Formula	System	Method	Remark	Harmonic frequency ω [cm^-1]
a-SiO2 with 4.1 surface OH sites per nm²	band of the antisymmetric N-C stretch of CH3 bonded to N (mixed with the antisymmetric Si-O stretch of O bonded to two Si; the lower in wavenumber of 2 such; one mode per cell) at the reacting site after the step O-H* + SiMe2(NMe2)2 → O-SiMe(NMe2)2* + CH4, 1.5 nm² cell	rev-vdW-DF2	such values missed their lab check in r2SCAN+rVV10; one small patch, and a learned potential made the glass; the product may have lower forms	1105
OH-covered monoclinic HfO2(-111) (2.3 terminal OH nm⁻², 2.3 bridging OH nm⁻²)	band of the C-C stretch of CH3 bonded to C (mixed with the rock of CH3 bonded to C; the lower in wavenumber of 2 such; one mode per cell) at the reacting site after the step OH* + EtSH → SEt* + H2O, 1.3 nm² cell	rev-vdW-DF2	such values missed their lab check in r2SCAN+rVV10; the product may have lower forms	958